Computed values

We ran r2SCAN+U on Ti6VO12 (space group P1) and found that its (001)[100] ideal shear strength is 9.72 GPa and its shear strain at maximum shear stress is 12 %.